Computed values

| compound | symmetry | case | method | result |
|---|---|---|---|---|
| (110) AuC2Rb surface | P4/mmm | 15.8 Å film | HSE06 | nearest-neighbor distance averaged over all atoms 1.925 angstrom; film thickness (nucleus to nucleus) 12.87 angstrom; smallest interatomic separation 1.235 angstrom |
| (010) Cd5SSeTe3 surface | Cm | 8.9 Å film | HSE06 | nearest-neighbor distance averaged over all atoms 2.645 angstrom; film thickness (nucleus to nucleus) 7.476 angstrom; smallest interatomic separation 2.482 angstrom |
| TiS2 (titanium(IV) sulfide) | R3m | freestanding sheet, 5 layers | r2SCAN+D3(BJ) | nearest-neighbor distance averaged over all atoms 2.435 angstrom; vertical height h between the lowest and highest atoms 27.05 angstrom; avg. interlayer spacing 6.013 angstrom |
| (110) RuTiV2 surface | F-43m | 4.2 Å film | r2SCAN | nearest-neighbor distance averaged over all atoms 2.415 angstrom; film thickness (nucleus to nucleus) 2.419 angstrom; smallest interatomic separation 2.351 angstrom |